DFT results

formula; space group; case; theory; result
Mg4PdZn; C2/m; (100) surface, 20.1 Å film; PBE; "mean nearest-neighbour (NN) spacing 2.767 Å; vertical distance between the film's topmost and bottommost nuclei 18.18 Å; shortest interatomic distance d_min 2.735 Å"
(112̄0)-oriented BaTiNi₂Sb₂ surface; R3m, no. 160; thickness t = 8.5 Å; PBEsol; "mean nearest-neighbour (NN) spacing 2.490 Å; vertical distance between the film's topmost and bottommost nuclei 7.005 Å; shortest interatomic distance d_min 2.220 Å"
(010)-oriented Co₄HfZrSi₄ surface; C2/m, no. 12; thickness t = 5.5 Å; PBEsol; "mean nearest-neighbour (NN) spacing 2.318 Å; vertical distance between the film's topmost and bottommost nuclei 4.027 Å; shortest interatomic distance d_min 2.165 Å"
W₂SeTe₃; Pm, no. 6; 2D sheet, layer number N = 1; PBE+D3(BJ); "mean nearest-neighbour (NN) spacing 2.688 Å; height difference Δz between the highest and lowest atoms 4.195 Å; cell length a 3.403 Å; length of lattice vector b 6.112 Å"
(101̄0)-oriented ReRu surface; R3̄m, no. 166; thickness t = 3.9 Å; PBEsol; "mean nearest-neighbour (NN) spacing 2.496 Å; vertical distance between the film's topmost and bottommost nuclei 2.709 Å; shortest interatomic distance d_min 2.472 Å"
(110)-oriented fergusonite YNbO₄ surface; -; thickness t = 14.4 Å; PBE; "mean nearest-neighbour (NN) spacing 1.949 Å; vertical distance between the film's topmost and bottommost nuclei 13.52 Å; shortest interatomic distance d_min 1.842 Å"
(100)-oriented CsCuO surface; Cmcm, no. 63; thickness t = 5.9 Å; PBEsol; "mean nearest-neighbour (NN) spacing 2.148 Å; vertical distance between the film's topmost and bottommost nuclei 3.312 Å; shortest interatomic distance d_min 1.819 Å"
(010)-oriented Li₂CuO₂ surface; Immm, no. 71; thickness t = 7.4 Å; PBEsol; "mean nearest-neighbour (NN) spacing 1.906 Å; vertical distance between the film's topmost and bottommost nuclei 5.593 Å; shortest interatomic distance d_min 1.872 Å"